{"compound": "tantalum phosphide", "space_group": "No. 109", "system": "freestanding 0.57-nm-thick (001)-oriented thin film, 4 atomic layers thick, inequivalent surfaces, Ta-terminated top covered by an ordered chlorine overlayer at 9 atoms nm⁻², T = 300 K, current ∥ the more conductive in-plane ⟨100⟩ axis", "method": "RPBE on rescaled r2SCAN geometries", "remark": "not checked against measurements", "ballistic conductance per width [G₀/nm]": 5.59, "ballistic conductance per cross-sectional area [×10¹⁵ S/m²]": 0.755, "ratio to the bulk's ballistic conductance per area": 15.0, "ratio to the bulk's conductivity (at the same constant relaxation time)": 10.9}
{"compound": "protonolysis reaction MoO2Cl2(g) + CH3CH2OH(g) → MoO2(CH3CH2O)Cl(g) + HCl(g)", "method": "PW6B95-D3(BJ)//ωB97X-D3(BJ)", "remark": "the same calculation in ωB97M-V missed its lab check on transition metals' reaction enthalpies", "reaction enthalpy at 298 K [kJ/mol]": 1.4}
{"compound": "amorphous In-Ga-Zn-O (In:Ga:Zn = 2:1:2)", "system": "In atom (bonded to 5 O; 3.76 Å from the defect) at an O vacancy (charge 0; the missing O was bonded to 1 In, 1 Ga and 1 Zn; nearest metals Ga at 1.6 Å, In at 1.6 Å, Zn at 2.0 Å, In at 3.3 Å and Zn at 3.4 Å)", "method": "r2SCAN", "remark": "such values missed their lab check, which had only other elements; a learned potential made the glass", "quadrupole coupling C_Q of ¹¹⁵In [MHz]": -157, "field-gradient asymmetry η": 0.28}
{"compound": "α-cristobalite SiO2(101) surface, reconstructed and NH2-decorated, after 0.6 HF/nm² have adsorbed", "system": "surface unit cell of 1.63 nm²", "method": "r2SCAN+rVV10", "remark": "the surface is metastable, as it has a lower form", "mean Bader charge before the modification (surface Si bonded to 1 F of the added atoms) [e]": 3.33, "mean Bader charge after the modification (surface Si bonded to 1 F of the added atoms) [e]": 3.37, "mean length of the intact back bonds to O before the modification (surface Si bonded to 1 F of the added atoms) [Å]": 1.621, "mean length of the intact back bonds to O after the modification (surface Si bonded to 1 F of the added atoms) [Å]": 1.605}